Computed values

Q: What does DFT-PBEsol give for Cu$_2$Al$_5$ in I4/mmm, no. 139 ((100) plane strained biaxially by -2.25%, remaining dimensions unchanged)?
A: The near-Fermi-level density of states (DOS, window half-width ≈ 0.2 eV) is 0.357 states/eV per atom, the energy relative to the unstrained structure is 11.61 meV per atom and the mean biaxial stress (tension positive) is -5.645 GPa.

Q: What does DFT-r2SCAN give for Sr2Mo3O8 in C2/m (remark: doubtful: two programs disagree under PBEsol)?
A: The optical reflectance for 589 nm light is 23.73 % and the optical extinction coefficient at a wavelength of 589 nm is 1.212.

Q: What does DFT-PBEsol give for Nb3Cu4 in I4/mmm?
A: The formation energy per atom is 0.15 eV per atom.

Q: What does rSCAN give for Sr$_2$NiF$_6$ in P$\bar{3}$m1, no. 164 (remark: doubtful: it includes the strain energy of another functional's geometry)?
A: The formation energy per atom is -3.56 eV per atom.